crystal & symmetry & expt. & functional & electronic part of the relative permittivity at the r²SCAN level \\
\hline
orthorhombic gallium sesquisulfide & Cmc21 & Ga2S3 (γ, F-43m): electronic permittivity = 5.8 (298 K, infrared reflectivity) & r²SCAN & 5.48 \\
monoclinic silver plumbite & C2/c & - & r²SCAN & 6.84 \\
hexagonal Ba3BO3P & P63/mmc & - & r²SCAN & 4.69 \\
monoclinic Y2Te2O7 & P2/c & - & r²SCAN & 4.20 \\